Task: estimate the DFT (r2SCAN) result for Ba2FeH6 in Fm-3m (remark: doubtful).
Answer: electron effective mass 1.25 mₑ